DFT results

At the HSE06 level, a substitutional Hf impurity at the Mo site (site 1 of 2) in molybdenum mononitride (MoN) (P31c) (sublattice concentration 1/24) (remark: doubtful: a reported test of magnetic order or of stability may not show what is said of it) shows a substitutional energy of -1.69 eV. At the r²SCAN+D3(BJ) level, HfTaTe₆Zr (Cm) shows a unit-cell parameter a of 15.14 Å, a lattice parameter b of 3.866 Å, a c of 9.541 Å, a calculated density of 7.645 g/cm³, a mean NN distance of 2.837 Å and an angle between the a and c axes of the conventional cell of 109.0 degrees. At the optB88-vdW level, the (010) facet of Cs₂F₄H₂Si (C2/m) (film thickness 11.8 Å) shows a surface energy σ of 0.57 J/m^2. According to AM05, Ni₃Sc₂Sn₂ (R3m) has a DOS within ~0.4 eV of E_F of 0.673 states/eV per atom. According to optPBE-vdW, the (010) facet of ordered InGaS₀.₅Te₂.₅ (Cm) (film thickness 6.2 Å) (remark: doubtful: the cells may differ in a second way, such as a distortion that only some of them made, so their differences needn't come from the stated change) has an E_vac − E_VBM of 5.41 eV. At the HISS level, the (001) facet of Cu₄P₂Y (P4₂/mnm) (film thickness 7.5 Å) shows a work function φ of 3.60 eV. According to r2SCAN, the (001) surface of CoPd2Ni5 (Immm) (22.5 Å film) has a surface energy σ of 2.13 J/m^2. At the r2SCAN level, AgBaBiSr (F4̄3m) shows a ΔH_f of -0.75 eV per atom.